Simulation summary

With rev-vdW-DF2, we obtain for the reaction cyclo[CH2CH2CH2CH2CHCH]* → cyclo[CH2CH2CH2CHCHCH]* + H* on Pt(111) (remark: not checked against measurements) a ΔE of reaction with adsorbates at infinite separation of -0.37 eV.

With r²SCAN on HSE06 geometries, we obtain for Mn on Ga's site next to Zn on Ga's site in wurtzite GaN (space group P63mc) (charge 0, spin 3/2, about Cs symmetry, nucleus: Ga with 4 N at 1.93 to 1.97 Å, 3.17 Å from the atom with the most spin, mean of 2 alike) (remark: the isotropic part lacks core polarization; in a test radical the isotropic part was over 25% off the all-electron value) an isotropic hf interaction constant a of ⁶⁹Ga of 36.5 MHz and a Ga-69 dipolar hyperfine constant A_dip (A∥ = A_iso + 2A_dip) of 2.10 MHz.

With r²SCAN+rVV10, we obtain for initially unpassivated In₀.₅Ga₀.₅As(110) with chlorine adsorbed to an areal density of 12.3 atoms/nm² (1.46 nm² cell) (remark: a rebuilt layer, which a real surface needn't reach; the alloy is an ordered stand-in) a no. of broken back bonds (whole cell) of 21.

With DFT-HSE06, we obtain for Y_{W} in 2H-tungsten disulfide (space group P6₃/mmc) (with the pure elements as reservoirs) (remark: a hybrid suits this metal reservoir poorly; not checked against measurements) a defect formation energy of the -3 charge state for EF at the valence band edge of 3.47 eV.

Calculations on the etch step (*NH)2(*O)Si(OH) + HF(g) + H2O(g) → (*NH)2(*O)SiF + H2O(g) + H2O(g) (HF replacing OH, with H2O as the proton's relay) on amorphous Si₂N₂O terminated with 1.7 NH₂, 3.4 OH and 3.4 NH groups per nm² (at the Si that starts bonded to O at 1.62, O at 1.66, N at 1.70 and N at 1.73 Å, whose 1.62 Å bond breaks, 1.18 nm² cell) with r²SCAN+rVV10 (remark: one patch of a glass that a learned potential made; one site of one small amorphous model; the saddle may be that of another motion; the surface is metastable, as it has a lower form) yield a ZPE correction to Ea (adsorbed state → TS) of 0.12 eV and a change in zero-point energy from the separated reactants to the transition state of 0.24 eV.

With r²SCAN on HSE06 geometries, we obtain for the (C_{O} + S_{O}) complex in baddeleyite-type hafnium oxide (charge -1, spin 1/2, on the O site with 4 Hf at a mean 2.20 Å and the O site with 3 Hf at a mean 2.08 Å, about C1 symmetry, nucleus: Hf with 6 O at 2.09 to 2.21 Å and 1 S at 2.42 Å, 4.55 Å from the atom with the most spin) (remark: this charge is never the stable one; the isotropic part lacks core polarization) an A_iso(¹⁷⁷Hf) of 71.5 MHz and a ¹⁷⁷Hf dipolar HFC A_dip (A∥ = A_iso + 2A_dip) of 5.30 MHz.

Calculations on an O atom (bonded to 3 Al at 1.80 to 1.88 Å; 2.5 Å from the defect's centre; 1.9 Å into the amorphous Al2O3 from the interface) at an O vacancy (charge 0; 1.0 Å into the amorphous Al2O3 from the interface) in a stack of β-phase Ga₂O₃(2̄01) with an amorphous Al₂O₃ overlayer with r²SCAN ΔSCF on HSE06 geometries (remark: atoms' shifts narrowly missed their lab check; one small model of the interface; the glass has partly ordered) yield an O 1s chemical shift relative to the same atom in the absence of the defect of 0.06 eV.

With ωB97M-V//ωB97X-D3(BJ), we obtain for the gas-phase dissociation SiMe3(hfac)⁻ → SiMe3⁻ + hfac (hfac: hexafluoroacetylacetonato) (remark: not checked against measurements) a 0 K dissociation energy of 5.37 eV.

Calculations on a wurtzite AlN(0001) thin film sandwiched between MoSi₂(110) electrodes under short-circuit conditions (8 cation planes thick, tetragonal MoSi2 strained to fit the film, abrupt single-domain model, polarized from bottom to top, with one N vacancy in the outermost layer at the top interface, one per 75 Å², neutral cell, planes counted from the interface that the polarization points away from) with r²SCAN+rVV10 (remark: not checked against measurements; an electrode reconstructed) yield an avg. cation Bader charge, cation plane no. 7 of 2.33 e and an avg. cation Bader charge, cation plane no. 8 of 2.06 e.

With DFT-HSE06, we obtain for N,H-codoped polar orthorhombic HfO₂ (Pca2_1) with N on 1.56% and H on 1.56% of the anion sites (stress-free, Hf32O62NH cell) a direction-averaged clamped-strain static permittivity of 20.7, a static dielectric constant for E ∥ a (long axis), clamped cell of 18.6, a clamped static relative permittivity along b of 21.9 and an ε33^S (static, polar axis c) of 21.7.

Calculations on AlN, layered hexagonal, buckling suppressed by constraint, cation-site dopants Zn (25%) and Sn (25%) (stress-free, one quasi-random Al24Zn12Sn12N48 cell) with r²SCAN+rVV10 (remark: not checked against measurements) yield an a of 3.413 angstrom and a cell length c of 4.511 angstrom.

With DFT-r2SCAN, we obtain for Cl trapped at a vacancy of C in AlCTa₂ (space group P6₃/mmc) (Cl next to 6 Ta and 6 C) (remark: not checked against measurements; a site further from the vacancy may bind it more) an Eb of interstitial Cl to the vacancy (no ZPE, Eb > 0 for attraction) of -1.12 eV and a ZPE-corrected binding energy of interstitial chlorine to the vacancy (positive for attraction) of -1.13 eV.

With RPBE on rescaled r²SCAN geometries, we obtain for Cl trapped at a vacancy of N in N₃Nb₄ (space group I4/mmm) (the lowest of the inequivalent N sites, Cl next to 6 Nb and 8 N, including the vacancy's formation, Cl taken from Cl2 gas, removed N referred to the pure element) (remark: not checked against measurements) a heat of solution without zero-point correction of 4.02 eV and an energy of solution corrected for zero-point vibrations using r2SCAN frequencies of 4.07 eV.

With DFT-r2SCAN, we obtain for a free-standing 0.44 nm diameter [110] nanowire of Al₃Os₂ (space group I4/mmm) (5 atoms per repeat, as Al3Os2) (remark: partly reconstructed from the ideal cut; magnetic here, unlike the bulk, perhaps spuriously) a Fermi-level DOS per atom of 0.180 states/(eV atom).

With DFT-PBEsol, we obtain for a single Cl adatom on bare rutile TiO2(110) (remark: the same calculation in r2SCAN+rVV10 missed its lab check on barriers; depends on the slab's thickness) a lowest-barrier direction's hop activation energy of 0.369 eV and an adatom migration barrier for hopping in the second most favourable direction of 0.738 eV.

With rev-vdW-DF2, we obtain for the reaction CH3* → CH2* + H* on Al/Rh-terminated RhAl(110) precovered with 7.9 CH3 per nm² (1.01 nm² cell) (remark: this method missed its lab check on clean surfaces' barriers) an Ea from the adsorbed reactant of 0.83 eV, a reverse activation barrier from the separately adsorbed products of 0.57 eV and a transition-state energy relative to that on the clean surface, both referenced to the gas phase of 1.17 eV.